Calculated properties

monoclinic Mn2(PO4)F (C2/c); r2SCAN+U; enthalpy of formation -2.57 eV per atom
orthorhombic Sr2Ga2O5 (Pbca); r2SCAN; enthalpy of formation -2.60 eV per atom
ZrTe4 (P4/mcc); r2SCAN+rVV10; enthalpy of formation -0.66 eV per atom
rhombohedral Sb3SiSe6 (R3); r2SCAN; enthalpy of formation -0.18 eV per atom
YPt2Si2 (I4/mmm); r2SCAN+rVV10; enthalpy of formation -1.09 eV per atom
monoclinic Mg2Mn3AlS8 (C2/m); r2SCAN; enthalpy of formation -1.15 eV per atom
LuBiS3 (R3c); HSE06; enthalpy of formation -1.28 eV per atom
SmNiGa (P-62m); r2SCAN; enthalpy of formation -0.60 eV per atom
monoclinic Cu2CdGeTe2S2 (C2); HSEsol; enthalpy of formation -0.39 eV per atom
orthorhombic Ti2ZnO (Cmcm); r2SCAN; enthalpy of formation -1.48 eV per atom
tetragonal MnCo5Ga6 (P4/mmm); r2SCAN; enthalpy of formation -0.18 eV per atom
As4Te3 (R-3m); r2SCAN+rVV10; enthalpy of formation 0.04 eV per atom
Zr3AsTe3 (R3m); r2SCAN+rVV10; enthalpy of formation -1.06 eV per atom
cubic MgHg7Te8 (F-43m); r2SCAN+rVV10; enthalpy of formation -0.26 eV per atom
trigonal GeAs4Te7 (P-3m1); r2SCAN+D4; enthalpy of formation 0.01 eV per atom
rhombohedral ZnNiF6 (R-3); r2SCAN+rVV10; enthalpy of formation -2.09 eV per atom
Y5Zn2Sb (I4/mcm); r2SCAN; enthalpy of formation -0.58 eV per atom
monoclinic Na3Ti8O16 (Pm); r2SCAN; enthalpy of formation -3.08 eV per atom
RbAlSi3O8 (P-1); r2SCAN; enthalpy of formation -3.05 eV per atom
trigonal SnSb2Te3 (P-3m1); r2SCAN+rVV10; enthalpy of formation -0.15 eV per atom
triclinic CaGe2O5 (P-1); r2SCANh; enthalpy of formation -2.30 eV per atom
rhombohedral DyLu2Co9 (R-3m); PBEsol; enthalpy of formation -0.22 eV per atom
triclinic Lu4Zr3O12 (P-1); r2SCAN; enthalpy of formation -3.82 eV per atom
orthorhombic SnTe (Pnma); HSE06+D3; enthalpy of formation -0.31 eV per atom; vs observed: SnTe (Fm-3m): formation enthalpy = -61.9 kJ/mol, or -0.321 eV/atom (298.15 K)
cubic Tm3InC (Pm-3m); r2SCAN; enthalpy of formation -0.73 eV per atom
rhombohedral MgHgTe2 (R3m); r2SCAN; enthalpy of formation -0.62 eV per atom
alpha-GeSe (Pnma); r2SCAN+rVV10; enthalpy of formation -0.21 eV per atom; vs observed: formation enthalpy = -50.3 kJ/mol, or -0.261 eV/atom (298.15 K, fluorine combustion calorimetry)
Cu2ZnIn2S5 (Cm); HSE06+D3; enthalpy of formation -0.68 eV per atom
ilmenite-type MgTiO3; r2SCANh; enthalpy of formation -3.27 eV per atom; vs observed: formation enthalpy = -1573 kJ/mol, or -3.2601 eV/atom (geikielite, rhombohedral, 298 K)
tetragonal Mg2MnF6 (P4_2/mnm); r2SCAN+U+rVV10; enthalpy of formation -3.54 eV per atom
triclinic Cu2ZnSiTe2Se2 (P1); HSE06; enthalpy of formation -0.42 eV per atom
rhombohedral Zr2FeCo3 (R-3m); r2SCAN; enthalpy of formation -0.22 eV per atom